Computed values

OsCrNb4B4 (#83) by SCAN+rVV10 (remark: doubtful: it includes the strain energy of another functional's geometry) → formation energy per atom -0.7 eV per atom
VTiTa2C3 (#8) by DFT-PBEsol → formation energy per atom -0.7 eV per atom
Sn2PbBeAs4 (#82) by MS-PBEl (remark: doubtful: it includes the strain energy of another functional's geometry) → formation energy per atom 0.0 eV per atom
Hg2Cu9Ge (#123) by DFT-r2SCAN → formation energy per atom 0.1 eV per atom
Ta5Nb5Mn2 (Pmmm) by DFT-r2SCAN → formation energy per atom 0.1 eV per atom
Ti2Ru3Ni2Al3 (P4mm) by DFT-HSE06 (remark: doubtful: it includes the strain energy of another functional's geometry) → formation energy per atom -0.9 eV per atom
AlMnLa2O6 (#148) by DFT-PBEsol → formation energy per atom -3.0 eV per atom
GaAu2Se3 (#9) by DFT-r2SCAN → formation energy per atom -0.2 eV per atom
LaCdSrBaTe4 (#74), Imma site ordering, fraction of unlike pairs = 50% by WC (remark: doubtful: it includes the strain energy of another functional's geometry) → formation energy per atom -1.3 eV per atom
CdHgZn4Te6 (P3m1) by LAK (remark: doubtful: it includes the strain energy of another functional's geometry) → formation energy per atom -0.5 eV per atom
cubic perovskite cesium magnesium fluoride, Pm-3m starting model by PET-MAD-S 1.6 (machine-learned potential) → formation energy per atom -3.5 eV per atom
Al4CoPt2Cu (#65) by DFT-r2SCAN → formation energy per atom -0.7 eV per atom